Calculated properties

| Formula | Symmetry | Theory | Magnetisation [T] | Spin polarisation at Fermi level [%] |
|---|---|---|---|---|
| Ba11Bi10 intermetallic | #139 | r2SCAN+rVV10 | 0.021 | 17 |
| Y2Sc3Pt2 | C2/m | r2SCAN | 0.14 | 33 |